First-principles data

| Crystal | Space group | Functional | Result |
|---|---|---|---|
| Rh3In | Pm-3m | rev-vdW-DF2 | lowest optical-branch frequency at the BZ center (negative for an imaginary mode) 121.6 cm^-1 |
| Ag4C2SO5 | Pm | r²SCAN+D4 | ΔEf -0.73 eV per atom |